Computed values

Formula; Space group; Theory; Formation energy [eV per atom]
Li2WO4·H2O; No. 4; DFT-r2SCAN; -2.00